Simulation summary

| crystal | space group | system | functional | remark | result |
|---|---|---|---|---|---|
| amorphous gallium-zinc oxide (2:1 Ga:Zn) | - | O atom (neighbours Ga at 1.83 Å (which has 4 O), Ga at 1.87 Å (4 O), Ga at 2.04 Å (5 O)), non-defective cell, melt-quench realization 1, spectrum broadened by 1 eV, photon energies calibrated using the experimental ZnO peak | r2SCAN with half a core hole | such values missed their lab check; a learned potential made the glass | O K-edge absorption threshold (taken at a cross-section of 0.25 Mb) 532.29 eV; O K-edge XAS intensity-weighted average energy (IWAE, 528–548 eV) 539.64 eV; O K-edge XAS peak position (1st of 2 peaks) 534.2 eV; hν at the 2nd of 2 O K-edge absorption maxima 540.2 eV |
| Ga vacancy near the Al$_2$SiO$_5$/GaN(0001) interface | - | 6.1 Å deep in GaN from interface 1, the Ga-polar (0001) face of GaN in contact with Al$_2$SiO$_5$, 4-fold N coordinated | HSE06 | one site in one model; the defect moves or rebonds away from this site; not converged with the cell's size; a broken-symmetry spin state; this method missed its lab check | Hubbard U of the defect level, U_eff, with q = +2 as the middle charge state -0.09 eV |
| α-quartz SiO$_2$ | No. 154 | $\mathrm{N_{O}}$–$\mathrm{Zr_{Si}}$ center, charge +1, atom: O with 1 N at 1.47 Å, 1 Si at 1.67 Å and 1 Zr at 2.66 Å, 1.4 Å from the defect | r2SCAN ΔSCF | such values missed their lab check | O 1s core-level shift relative to the perfect crystal 1.12 eV; O 1s initial-state CLS vs. defect-free bulk 1.84 eV; screening contribution to the O 1s binding-energy shift with respect to the pristine crystal -0.72 eV |
| amorphous indium-zinc oxide (1:3 In:Zn) | - | Zn atom (bonded to 5 O at 2.02 to 2.14 Å), quenched, defect-free, sample ID 5 | r2SCAN with semicore states | such values missed their lab check; a learned potential made the glass; the sign means little, as η is near 1 | ⁶⁷Zn quadrupole coupling C_Q (eQV_zz/h) -14.4 MHz |
| Cu$_2$Al$_3$ | No. 164 | $\mathrm{N_{i}}$–$\mathrm{V_{Al}}$ center, vacancy on the 2d Al site, in a hole beside the vacant site | r2SCAN | not checked against measurements; a lower pair with a displaced host atom isn't counted; only metastable, as the same atoms are lower as a pair | defect formation energy relative to the lowest-energy N site at the Cu-rich limit where a native defect becomes spontaneous 1.22 eV; defect formation energy relative to the lowest-energy N site at the Al-rich limit where a native defect becomes spontaneous 1.94 eV; ΔE$_f$ relative to the most stable N site (midpoint chemical potentials) 1.54 eV |
| gallium- and yttrium-codoped wurtzite AlN, with 4.17% and 4.17% of cation sites occupied, respectively | - | cell relaxed to zero stress, single Al$_{44}$Ga$_2$Y$_2$N$_{48}$ SQS, lowest-energy polarization inversion path found with no imposed uniformity, 48 f.u. | PBEsol | not checked against measurements | ΔE$_{sw}$ (switching barrier) 83.9 meV per formula unit |
| bare (001) surface of monoclinic HfO$_2$ | - | surface Hf atom (bonded to 6 O; 0.9 Å below the adsorbate-free surface's top heavy atom) beside reacted SiMe3(NHSiMe3) (split into C3H10NSi (on Hf) and C3H9Si (on O)), at a coverage of 0.95/nm² | PBEsol ΔSCF on r2SCAN+rVV10 geometries | its lab check passed, but had no case like this; the surface is metastable, as it has a lower form; its calibration, in a metal, may not carry over; other products may be lower; less sure for a transition metal in a compound | E$_B$(Hf 4f7/2) (adsorbate-free surface E$_{vac}$ = 0, calibrated to one experimental line) 21.62 eV |
| elementary step cyclo[CH$_2$CH$_2$CH$_2$CHCH]* → cyclo[CH$_2$CH$_2$CHCHCH]* + H* on the Al/Ru-terminated RuAl(110) surface | - | - | optB88-vdW//rev-vdW-DF2 | not checked against measurements | ΔE of reaction with adsorbates at infinite separation -0.19 eV |
| ZrO$_2$:Ce (Pca2₁, Ce on 12.5% of cation sites) | - | Zr$_{28}$Ce$_4$O$_{64}$ SQS supercell, one configuration, matched to the polar phase's (111) plane at +2% biaxial strain, own lowest-energy orientation | PBEsol | not checked against measurements | energy difference from the polar Pca2_1 film, E − E$_{film}$(Pca2_1) 0.0 meV per formula unit |
| GaAs | - | $\mathrm{Fe_{i}}$, total spin moment of 4 μB in the +2 charge state and 3 μB in the +1 charge state, with a metastable structure in the +1 charge state | HISS | this method missed its lab check | (+2/+1) double donor level above the valence band 0.42 eV; (+2/+1) double donor level below the conduction band 1.30 eV |
| monoclinic ZrO$_2$ | - | $\mathrm{Sc_{Zr}}$–$\mathrm{H_{i}}$ center, charge -1, spin 1/2, about C1 symmetry, nucleus: Zr with 7 O at 2.04 to 2.29 Å, 3.39 Å from the atom with the most spin | HSE06 | this charge is never the stable one | net spin within the atom's Voronoi cell 0.049 electrons; integrated s spin density inside the atomic PAW sphere 0.004 electrons; d-orbital spin population in the atom's PAW sphere 0.035 electrons |
| SiHCl$_3$* → SiHCl$_2$* + Cl* elementary reaction on Si-terminated NbSi$_2$ ((10$\bar{1}$2) facet) with an Cl precoverage of 9.1 per nm² | - | surface cell area 1.53 nm² | harmonic transition-state theory on r2SCAN+rVV10//rev-vdW-DF2 | the same calculation in rev-vdW-DF2 missed its lab check on clean surfaces' barriers; the surface itself rearranges; the layer rearranges into a lower form than its reference; an adsorbed state may be short-lived; the layer has a lower arrangement that the search missed; counts from the reactant's rearranged layer; the top may be too high, as its layer is in a higher form than the reactant's; the search may have missed a lower arrangement of the layer; may include a further rebuilding of the surface | log10 k$_{fwd}$ (s⁻¹) at 200 °C -12.2; log10 k$_{fwd}$ (s⁻¹) at 300 °C -8.1; log10 k$_{fwd}$ (s⁻¹) at 400 °C -5.2 |
| H:Si(100)-2×1 with both atoms of every dimer singly terminated | - | reaction Si-H* + B(OiPr)3 → Si-B(OiPr)2* + iPrOH (ligand exchange on a hydrogen-ended surface), 1.18 nm² supercell | transition-state theory on HSE06-D3(BJ)//r2SCAN+rVV10 with a ωB97M-V cluster correction | not checked against measurements | log_10 k(100 °C) for barrier crossing by the adsorbed reactant (k in s⁻¹) -17.1; log_10 k(200 °C) for barrier crossing by the adsorbed reactant (k in s⁻¹) -10.7; log_10 k(300 °C) for barrier crossing by the adsorbed reactant (k in s⁻¹) -6.6; log_10 k(400 °C) for barrier crossing by the adsorbed reactant (k in s⁻¹) -3.7 |
| t-HfO$_2$ (101) slab in vacuum (P42/nmc, 6 cation layers) | - | indexed with a = 3.6 Å, b = 3.6 Å, c = 5.2 Å, no adsorbates, Al-doped in the first cation layer, 2 Al on Hf sites and 1 O vacancy per 45 Å² cell | r2SCAN+rVV10 | not checked against measurements; the doped film is only metastable | mean doping-induced bond-vector change in cation layer 1 from the dopant-side face 0.79 Å; mean doping-induced bond-vector change in cation layer 2 from the dopant-side face 0.29 Å; mean doping-induced bond-vector change in cation layer 3 from the dopant-side face 0.11 Å; mean doping-induced bond-vector change in cation layer 4 from the dopant-side face 0.04 Å; mean doping-induced bond-vector change in cation layer 5 from the dopant-side face 0.02 Å; mean doping-induced bond-vector change in cation layer 6 from the dopant-side face 0.01 Å |
| Fe(110) with an adatom | - | reaction Fe* + 2 HCl(g) + 2 pyridine(g) → FeCl2(py)2(g) + H2(g) (py = pyridine) at the added Fe atom (originally bonded to 4 Fe), 1.44 nm² cell | r2SCAN+rVV10 | not checked against measurements | overall reaction energy per removed atom -2.64 eV |
| bare MgO(100) | - | ordered monolayer of the amine C12H27N (R-NH2 → RNH2*, R = dodecyl), 4.55 molecules per nm², 2 per cell | BEEF-vdW on rev-vdW-DF2 geometries | not checked against measurements | monolayer formation energy per molecule from the uncoated substrate and the vapor (negative values favorable) -1.16 eV |
| non-crystalline In–Ga–Zn oxide with [In]:[Ga]:[Zn] = 3:1:1 | - | Zn atom (bonded to 4 O; 3.75 Å from the defect) at interstitial H (charge -1; as a hydroxyl; nearest metals In at 2.3 Å, Zn at 2.3 Å, Zn at 2.6 Å, In at 2.7 Å and In at 2.8 Å) | r2SCAN | not checked against measurements; a learned potential made the glass; it may ionize in a larger cell; metals trap two of the electrons, and in HSE06 such forms are almost never as stable as charge +1; without the cell's charged background, about 0.2 eV higher per unit of positive charge; with the core hole its sign may differ | ΔE$_B$(Zn 1s, initial state) with respect to the pristine-film Zn average -0.08 eV; ΔE$_B$(Zn 1s, initial state) with respect to the same site in the defect-free cell -0.05 eV |
| gaseous SeF5 | - | name: selenium pentafluoride | binary-encounter-Bethe (BEB) theory on G0W0 levels//ωB97X-D3(BJ) | not checked against measurements | total electron ionization cross section at 200 eV 8.16 Å²; total electron ionization cross section at 500 eV 5.44 Å²; total electron ionization cross section at 1000 eV 3.47 Å² |
| vacancy-compensated Sc-doped Pca2₁ Hf$_{0.5}$Zr$_{0.5}$O$_2$, Sc on 12.5% of cation sites and vacancies on 3.12% of O sites | - | Hf$_{14}$Zr$_{14}$Sc$_4$O$_{62}$ SQS supercell, one configuration, matched to the polar phase's (001) plane at 0% biaxial strain, own lowest-energy orientation | r2SCAN+rVV10 | - | effective coordination number of oxygen 3.4; mean bond length around O 2.133 Å |
| CC(O)CHC(C)O adsorbed on Al/Cu-terminated η2-CuAl(001) (axes b < c < a) | - | - | RPBE//rev-vdW-DF2 | the same calculation in rev-vdW-DF2 missed its lab check | formation energy relative to CH$_4$(g), H$_2$O(g) and H$_2$(g) 8.95 eV |
| near-interface O_i at the GaN(0001)/Al$_2$O$_3$ interface | - | 5.1 Å into amorphous Al$_2$O$_3$ from interface 2 (N face, (000$\bar{1}$), of GaN against Al$_2$O$_3$), bonded to 2 Al + 1 O at charge 0 and to 3 Al at charge -2 | HISS | one site in one model; a metastable level in HSE06; the defect moves or rebonds away from this site; its depth differs with its charge; the same calculation in HSE06 missed its lab check | 0/-1 trap level above the GaN valence band edge 1.88 eV; -1/-2 trap level above the GaN valence band edge 1.27 eV |
| reaction cyclo[CH2CH2CH2CHCHCH]* → chd* + H* on Si-terminated hexagonal MoSi2(10-11) | - | chd: 1,3-cyclohexadiene | harmonic transition-state theory on RPBE//rev-vdW-DF2 | - | log10 k$_{fwd}$ (s⁻¹) at 200 °C 1.4; log10 k$_{fwd}$ (s⁻¹) at 300 °C 3.3; log10 k$_{fwd}$ (s⁻¹) at 400 °C 4.6; log10 of the site-normalized backward rate constant in s⁻¹ at unit coverages, 300 °C 2.4 |
| gaseous GaMe(NH2)2 | - | name: diamido(methyl)gallium | G0W0@ωB97X-D3(BJ)//ωB97X-D3(BJ) | - | electron binding energy of occupied level 1, numbered downward from the highest with degenerate levels taken together 9.1 eV |
| wet chemical oxidation of the Ge-Sn bond in GeSn (cluster model GeF$_3$-SnH$_3$) by aqueous H$_2$O$_2$ | - | with 3 extra water molecules treated explicitly, 1 mol L⁻¹ etchant, oxidation via a multistep mechanism | LC-ωPBE-D3(BJ)/SMD//B3LYP-D4 | this method missed its lab check; no saddle was found, so a constrained structure stands in for it | ΔG$_{TS1}$ relative to the sum of the isolated reactants (Ge–O bond making, T = 25 °C) 37.9 kJ mol⁻¹ |